Crystal; Symmetry; System; Theory; Remark; Result
CsK8Br; R-3m; -; r²SCAN; -; average volume per atom 71.8 Å³ per atom
Cs2OTe2; Cc; -; r²SCAN+rVV10; -; magnetic moment per atom 0.00 μB per atom
VMn3; Immm; -; r²SCAN; the magnetic order is undecided; magnetic moment per atom 0.00 μB per atom
Mg2ZrN2; P-3m1; -; linear response in r²SCAN; -; EPC constant λ 0.34
CsZnBiAs; I4/mmm; -; r²SCAN+rVV10; -; B_0 28 GPa
ordered Sb2Se2.5S0.5; R-3m; -; r²SCAN+rVV10; -; average volume per atom 26.7 Å³ per atom
Pt2TiO6; C2/m; temperature: 300, mass of: Ti, mass: 16.0; Boltzmann equation in r²SCAN, with Ti's mass set to 16; -; "relative coherence contribution to the lattice thermal conductivity at room temperature (BTE, r2SCAN, one element's mass changed) 2.16 %; four-phonon contribution to the total scattering rate of heat-carrying phonons at room temperature with one element's mass modified (BTE, r2SCAN) 10.1 %; κ-weighted median phonon MFP at room temperature with mass substitution on one element (Boltzmann transport, r2SCAN meta-GGA) 76.1 nm; κ_ph,a (300 K, r2SCAN BTE, modified mass for one atomic species) 15.45 W/(m·K); r2SCAN lattice thermal conductivity κ_lat in the b direction at room temperature from the Boltzmann transport equation with one element's mass altered 55.83 W/(m·K); c-axis lattice thermal conductivity at room temperature from the Boltzmann transport equation in r2SCAN with the atomic mass of one element altered 9.55 W/(m·K)"
Hf2Ni; I4/mcm; (211)-oriented surface, spin-restricted; r²SCAN; -; surface energy γ 2.02 J/m^2
Cu2Ga4Te7; C2; temperature: 300; r²SCAN; -; "LTC in the direction of easiest heat flow at room temperature from the phonon Boltzmann equation at the r2SCAN level 6.64 W/(m·K); average lattice thermal conductivity κ_L at room temperature without isotope scattering (Boltzmann transport equation, r2SCAN) 6.04 W/(m·K); 4ph scattering rate Γ_4ph normalised by the total rate for heat-carrying modes at room temperature (BTE with r2SCAN force constants) 9.7 %; phonon mean free path at which the normalized cumulative κ_L reaches 0.5 (BTE with r2SCAN, T = 300 K) 142.7 nm; aa component of the lattice thermal conductivity tensor at room temperature (BTE with r2SCAN force constants) 6.61 W/(m·K); r2SCAN lattice thermal conductivity κ_L in the b direction at room temperature from the phonon Boltzmann equation 5.75 W/(m·K)"
ScZrN2; P42/mmc; -; r²SCAN; -; "calculated density 5.83 g/cm^3; formation energy with respect to competing phases -6 meV per atom; cohesive energy per atom 6.93 eV per atom; electronic density of states at the Fermi level N(E_F) 0.23 per eV per atom"
BiMg2GaO6; R3; carriers: electrons; PBEsol, with HSE06's band energies; -; "electron mobility μ_e along the most favorable axis, from full electron–phonon matrix elements 190 cm²/Vs; μ_e ⊥ c (tetragonal, trigonal or hexagonal) 190 cm²/Vs; c-axis electron mobility (tetragonal, trigonal or hexagonal) 160 cm²/Vs; n-type weighted mobility μ_n(m_d*/m_0)^(3/2) 44 cm²/Vs; electron transport relaxation time τ_e 42 fs; absolute value of the Seebeck coefficient S at n = 10¹⁸ cm⁻³ (n-type, same model) 320 uV/K"
Cs2BaPbV2O8; P21; temperature: 300; Boltzmann equation in r²SCAN; -; average relative linewidth ⟨Γ/ω⟩ at room temperature from the r2SCAN phonon Boltzmann equation 12.96 %
LaSmO2Te; I4mm; temperature: 300; r²SCAN; -; "lattice thermal conductivity κ_L in the c direction at room temperature from the phonon BTE with the r2SCAN functional 3.26 W/(m·K); relative increase in r²SCAN κ_lat at room temperature on removing phonon-isotope scattering 2.3 %"
Mg2CdB2; R-3m; spin-orbit: if heavy; linear response in r²SCAN; -; EPC constant λ 0.31
ZnCoS2; P-4m2; -; r²SCAN; -; "largest atomic magnetic moment 2.25 μB; J_s 0.00 T; energy of the lowest non-ferromagnetic order relative to the ferromagnetic state -158 meV per magnetic atom"
LiAg2SbSeS3; Pmn21; -; HSE06; -; calculated band gap E_g 1.50 eV